With r2SCAN meta-GGA, we obtain for Co substituting for Si at the coincidence interface of B20 CoSi(001) with TiN(001) (one antisite atom per 0.77 nm², 4:9 coincidence of surface cells, 0° rotation, TiN strained by -2.4% and -2.4%) (remark: not checked against measurements; an idealized interface, with no sites tried inside the TiN; the host has moments that may be an artifact; the interface was relaxed in a higher electronic state; may not be fully relaxed) a surface segregation energy of an antisite defect in bulk CoSi to the CoSi fracture surface, negative if bound of -0.28 eV.
With r2SCAN meta-GGA, we obtain for As substituting for Si at the coincidence interface of B20 CoSi(001) with Ta-terminated WC-type TaN(0001) (one solute atom per 1.54 nm², matched at 8:21 surface cells, rotated by 0°, TaN strained by -0.5% and -1.5%) (remark: not checked against measurements; an idealized interface, with no sites tried inside the TaN; the host has moments that may be an artifact; the interface was relaxed in a higher electronic state; the conductor would break within itself first) a ΔE_seg (substitutional site in bulk CoSi → TaN fracture surface, < 0 if bound) of -1.89 eV.